compound & system & theory & remark & log10 of the reverse rate constant in s⁻¹ at 300 °C, per site at unit coverages \\
\hline
MoCl$_5$* → MoCl$_4$* + Cl* on Mo(110) already carrying 23.2 × 10¹⁴ B adatoms/cm² & periodic surface cell of 1.12 square nanometres & harmonic transition-state theory on optB88-vdW//rev-vdW-DF2 & the same calculation in rev-vdW-DF2 missed its lab check on clean surfaces' barriers; an adsorbed state may be short-lived; the saddle is mainly another motion than the bond's breaking; further bonds break past the saddle & -14.9 \\